Simulation summary

Compound, Case, Functional, Remark, on-site IFC of Ta (softest axis) [eV/Å²], on-site IFC of Ta (intermediate axis) [eV/Å²], Largest eigenvalue of the on-site force-constant matrix of Ta [eV/Å²]
Si, "substitutional tantalum atom (Ta_Si), neutral, 1 unpaired electron", r²SCAN, "rough, as its electronic state depends on the k-points; sensitive to a small gap between the defect's levels", 14.2, 14.5, 14.8
beta-Ga₂O₃, "gallium-site tantalum (Ta_Ga), octahedral Ga site, charge +2", r²SCAN, -, 26.6, 31.5, 36.3